Simulation summary

We ran transition-state theory on r2SCAN+rVV10 (no better than guessing on published processes) on the initial uptake of (1,3-cyclohexadiene)(p-cymene)ruthenium after the inhibitor bis(dimethylamino)dimethylsilane (100 Pa; a full layer wherever it stays) on Ru(0001) (clean) vs. a-SiO<sub>2</sub> (4.1 OH nm⁻²) (precursor at 10 Pa) (remark: this method missed its lab check on sticking probabilities; first steps on ideal surfaces, not a film's selectivity; one patch of a glass that a learned potential made; the limits are for a further step that takes 1 s or no time; the slab has a lower form; this approach missed its lab check on selectivity; uptake on Ru(0001) may be too high; uptake on SiO2 is rough) and found that its lower limit of log10 of the uptake-rate ratio Ru(0001)/SiO<sub>2</sub> at 150 °C is -1.4, its lower limit of log10 of the uptake-rate ratio Ru(0001)/SiO<sub>2</sub> at 250 °C is -1.1, its lower limit of log10 of the uptake-rate ratio Ru(0001)/SiO<sub>2</sub> at 350 °C is -0.9, its maximum log10 ratio of uptake rates, Ru(0001) over SiO<sub>2</sub>, at 150 °C (upper bound) is 8.7, its maximum log10 ratio of uptake rates, Ru(0001) over SiO<sub>2</sub>, at 250 °C (upper bound) is 9.6 and its maximum log10 ratio of uptake rates, Ru(0001) over SiO<sub>2</sub>, at 350 °C (upper bound) is 10.1.